DFT results

| crystal | space group | case | functional | remark | electron effective mass [m0] |
|---|---|---|---|---|---|
| ordered GeS0.2Te0.8 | Cm | -1.2% (001) biaxial strain | LDA | - | 0.27 |
| Tl2LiInCl6 | P-3m1 | - | PBE | - | 0.91 |
| ordered Mg0.75Hg0.25O | Cmmm | - | PBE | - | 0.21 |
| ordered Na2S0.5Se0.5 | P4/mmm | +1% (001) biaxial strain | LDA | - | 0.24 |
| ordered Sn0.2Si0.8C | R3m | +3% [11-20] uniaxial strain | LDA | - | 0.36 |
| MoSSe | P63mc | -0.8% [1-100] uniaxial strain | GFN1-xTB (tight binding) | doubtful: it relaxed to a cell whose proportions differ from the given one's by over 8% | 0.88 |
| Lu2Pb2O7 (lutetium lead oxide) | C2/m | - | optB88-vdW | - | 0.31 |
| ordered Ga0.5In1.5O3 | Cm | - | PBE | - | 0.17 |